## Pd₂GeO₆ (C2/m)
r2SCAN+rVV10 results
hole mass (harmonic mean over directions): 2.422 m_e